compound & symmetry & method & remark & drain-induced barrier lowering (DIBL) of the p-channel transistor [mV/V] & pFET subthreshold swing [mV per decade] \\
\hline
In6S7 & P21/m & hybrid DFT (HSE06) & with a gap too narrow to bar tunnelling & 83 & 74 \\